Calculated properties

At the HSEsol level, K2S3 (space group Cmc21) shows a computed Eg (direct) of 2.418 eV.